Simulation summary

We ran DFT-PBE on Li₂TaNbO₆ (P4/m) and found that its shear modulus (Hill average) is 99.20 GPa, its Young's modulus (Hill average) is 243.0 GPa, its elastic constant C11 is 237.9 GPa, its elastic constant C12 is 104.6 GPa and its elastic constant C13 is 49.96 GPa.
When Ba₂ZrSnO₆ (P4/mmm) (lattice parameters set to Pb₂ZrSnO₆ values) is calculated with SevenNet-l3i5 (machine-learned potential), the shear modulus (Hill average) is 97.74 GPa, the Young's modulus (Hill average) is 246.7 GPa, the elastic constant C11 is 304.0 GPa, the elastic constant C12 is 126.6 GPa, the elastic constant C13 is 94.99 GPa and the elastic constant C33 is 314.6 GPa.
We ran rigid-ion Morse (force field) on Sr₂TiGeO₆ (Fm3̄m) and found that its shear modulus (Hill average) is 102.9 GPa, its Young's modulus (Hill average) is 260.1 GPa, its elastic constant C11 is 269.9 GPa, its elastic constant C12 is 141.0 GPa and its elastic constant C44 is 140.7 GPa.
When InGaAl2Sb4 (Cm) is calculated with DFT-PBE, the shear modulus (Hill average) is 26.06 GPa, the Young's modulus (Hill average) is 65.45 GPa, the Poisson's ratio (Hill average) is 0.256, the Vickers hardness (empirical estimate) is 3.935 GPa and the longitudinal speed of sound in a polycrystal is 4.085 km/s.
We ran PET-OMat-S (machine-learned potential) on Ag₂Y (Fd3̄m) and found that its shear modulus (Hill average) is 16.49 GPa, its Young's modulus (Hill average) is 45.70 GPa, its elastic constant C11 is 84.60 GPa, its elastic constant C12 is 57.49 GPa, its elastic constant C44 is 18.80 GPa and its Poisson's ratio (Hill average) is 0.386.
We ran DFT-PBEsol on In₃PAsSb (Cm) (remark: doubtful) and found that its shear modulus (Hill average) is 25.63 GPa, its Young's modulus (Hill average) is 66.32 GPa, its Poisson's ratio (Hill average) is 0.294, its Vickers hardness (empirical estimate) is 3.869 GPa, its longitudinal speed of sound in a polycrystal is 4.024 km/s and its transverse speed of sound in a polycrystal is 2.173 km/s.
When TiSiC₂ (P6₃mc) (lattice parameters set to HfSiC₂ values) is calculated with PET-OMAD-S (machine-learned potential), the shear modulus (Hill average) is 76.56 GPa, the Young's modulus (Hill average) is 187.5 GPa, the elastic constant C11 is 236.0 GPa, the elastic constant C12 is 43.61 GPa, the elastic constant C13 is 62.05 GPa and the elastic constant C33 is 213.4 GPa.
When MoNbSi₄ (Amm2) is calculated with PET-MAD-S 1.6 (machine-learned potential) (remark: doubtful: it relaxed to a cell whose proportions differ from the given one's by over 8%), the shear modulus (Hill average) is 87.43 GPa and the Young's modulus (Hill average) is 223.6 GPa.